GW (G0W0@PBE) run on RuS₂ in Pnnm finished: calculated smallest direct gap = 1.285 eV; vs expt.: RuS2 (Pa-3): smallest direct gap = 1.85 eV